DFT results

DFT-HSE06 gives Cu-site Cr (CrCu) (site 2 of 3) in γ-CuMoO4 (space group P-1) (substituted fraction x = 1/6) (remark: doubtful: the cell isn't fully relaxed) a substitution energy E_sub of -3.3 eV.